Simulation summary

DFT-r2SCAN gives CaCu2Zn10 (space group Fmmm, No. 69) a Cu quadrupolar coupling magnitude of 10.3 MHz and a highest-frequency Cu NQR line of 5.17 MHz.